First-principles data

Li3Zn4GaAl2Si10S10 (C2/m); r2SCAN+rVV10; flatness of the Wulff polyhedron 2.79; area fraction of the dominant facet family in the Wulff shape 61 %; area-weighted mean surface energy from the Wulff construction 0.62 J/m2